{"compound": "Cr2FeAl", "space_group": "Pmmm", "system": "under biaxial strain of +2.4% in the (001) plane", "method": "optB88-vdW+SOC", "remark": "doubtful", "net magnetic moment μ [μB/atom]": 0.2}
{"compound": "CaIrSn", "space_group": "P4/nmm", "system": "under biaxial strain of +3% in the (001) plane", "method": "r2SCAN", "remark": "without LO-TO splitting", "ω_max(Γ) [1/cm]": 209}
{"compound": "CsNaMoCl6", "space_group": "P312", "method": "r2SCAN+rVV10", "computed electronic band gap [eV]": 0.2}
{"compound": "Ti2Co2Al", "space_group": "Immm", "method": "PET-OMat-S (machine-learned potential)", "incompressibility [GPa]": 153}
{"compound": "Li2RbPSe2S2", "space_group": "Fmm2", "method": "r2SCAN", "average nearest-neighbor distance for selenium atoms [Å]": 2.217}
{"compound": "InB4AsSb4", "space_group": "R3m", "method": "AM05", "remark": "doubtful: it includes the strain energy of another functional's geometry", "formation energy [eV/atom]": 0.3}
{"compound": "Fe2Co", "space_group": "P-3m1", "system": "under biaxial strain of -1.5% in the (0001) plane", "method": "PBEsol", "atomic volume [Å³ per atom]": 11}
{"compound": "KAlSnO4", "space_group": "I-4", "method": "PBEsol", "atomic volume [Å³ per atom]": 18}
{"compound": "Mg3Pt2AuGa3", "space_group": "P-62m", "method": "HSEsol", "computed electronic band gap [eV]": 0.0}
{"compound": "MgCdHg3O5", "space_group": "P1", "method": "r2SCAN+rVV10", "atomic volume [Å³ per atom]": 15}
{"compound": "CdZnPb2Sb4", "space_group": "I-4", "method": "TM", "near-Fermi-level density of states (DOS, window half-width ≈ 0.2 eV) [states/eV per atom]": 0.118}
{"compound": "Sr4SnTe5", "space_group": "R-3m", "method": "r2SCAN", "softest optical mode frequency at q = 0 (negative if unstable) [1/cm]": 32.39}
{"compound": "FeSi", "space_group": "P6/mmm", "method": "HISS", "near-Fermi-level density of states (DOS, window half-width ≈ 0.2 eV) [states/eV per atom]": 0.290, "largest on-site spin moment [μB]": 2.740}
{"compound": "Au7Cu", "space_group": "Fmmm", "method": "EAM (force field)", "arithmetic mean of the Voigt and Reuss shear moduli [GPa]": 31.73, "Hill-averaged Young's modulus [GPa]": 89.45, "Hill-averaged Poisson ratio": 0.410, "aggregate compressional wave velocity VP [km s⁻¹]": 3.369, "transverse elastic wave velocity in the polycrystal [km s⁻¹]": 1.317, "Debye temperature ΘD from the average sound velocity [K]": 175.1}
{"compound": "Cd4MgS4Se", "space_group": "R3m", "method": "r2SCAN0+SOC", "computed smallest valence-to-conduction band gap at the same k-point [eV]": 2.679}
{"compound": "GaAlNP", "space_group": "Pmc21", "method": "HSE06", "computed electronic band gap [eV]": 1.1}
{"compound": "SiH3Br", "space_group": "Cmc21", "system": "at 4 gigapascals", "method": "GW (G₀W₀@PBE)", "computed electronic band gap [eV]": 6.5}
{"compound": "PbCd3Se3Te", "space_group": "Pmm2", "system": "+3% (010) biaxial strain, out-of-plane dimension fixed", "method": "HSE06", "computed electronic band gap [eV]": 1.7}
{"compound": "Sc4Mn5RuSn2", "space_group": "C2/m", "method": "HISS", "remark": "doubtful: it includes the strain energy of another functional's geometry", "alloy formation enthalpy from the P-3m1 parent compounds Sc2Ru3Sn and Sc2Mn3Sn [meV atom⁻¹]": 13.06}
{"compound": "AlB2", "space_group": "P6/mmm", "method": "CHGNet 0.3.0 (machine-learned potential)", "atomic volume [Å³ per atom]": 9}
{"compound": "Nb3Al", "space_group": "P4/mmm", "method": "HSE03", "near-Fermi-level density of states (DOS, window half-width ≈ 0.4 eV) [states/eV per atom]": 0.574, "maximum zone-centre phonon frequency ω_max of the modelled cell [1/cm]": 314.7}
{"compound": "Al5PAs4", "space_group": "I-4", "method": "PET-OMAD-S (machine-learned potential)", "atomic volume [Å³ per atom]": 22}
{"compound": "Cd2TiSe2S2", "space_group": "Fmm2", "method": "PET-OMat-S (machine-learned potential)", "atomic volume [Å³ per atom]": 28}
{"compound": "C", "space_group": "Fd-3m", "system": "-2.4% uniaxial strain along [111]", "method": "PBEsol", "computed smallest valence-to-conduction band gap at the same k-point [eV]": 5.339, "experiment": "unstrained C (diamond, Fd-3m): smallest direct gap = 7.5 eV (approximate)"}